α-quartz SiO2 [P3221], C on Si's site next to F on O's site, charge 0, C1 symmetry, atom: the defect's C, with 3 O as neighbours / r2SCAN / maximum eigenvalue of the atom's 3×3 on-site Hessian block (all other atoms frozen): 46.5 eV/Å² / second-largest eigenvalue of the single-atom Hessian (all other atoms frozen): 41.3 eV/Å² / smallest eigenvalue of the on-site force-constant matrix with all other atoms held fixed: 24.6 eV/Å²
diamond cubic elemental silicon, defect pair of substitutional N and N in an interstitial position, charge 0, C2 symmetry, atom: the other of the defect's two N, with 3 Si as neighbours / r2SCAN / maximum eigenvalue of the atom's 3×3 on-site Hessian block (all other atoms frozen): 26.7 eV/Å² / second-largest eigenvalue of the single-atom Hessian (all other atoms frozen): 21.5 eV/Å² / smallest eigenvalue of the on-site force-constant matrix with all other atoms held fixed: 4.96 eV/Å²
4H-SiC [P63mc], F on C's site next to interstitial O, 4H polytype, charge +1, Cs symmetry, atom: the defect's O, with 2 Si as neighbours / r2SCAN / maximum eigenvalue of the atom's 3×3 on-site Hessian block (all other atoms frozen): 50.0 eV/Å² / second-largest eigenvalue of the single-atom Hessian (all other atoms frozen): 19.1 eV/Å² / smallest eigenvalue of the on-site force-constant matrix with all other atoms held fixed: 6.04 eV/Å²
baddeleyite-type hafnium(IV) oxide, defect pair of a C-on-O substitution and a S-on-O substitution, charge +2, at a 3-fold site of O, C1 symmetry, atom: the defect's C, with 1 O, 1 S and 2 Hf as neighbours / r2SCAN (remark: the structure may be metastable in r2SCAN) / maximum eigenvalue of the atom's 3×3 on-site Hessian block (all other atoms frozen): 25.6 eV/Å² / second-largest eigenvalue of the single-atom Hessian (all other atoms frozen): 14.5 eV/Å² / smallest eigenvalue of the on-site force-constant matrix with all other atoms held fixed: 11.6 eV/Å²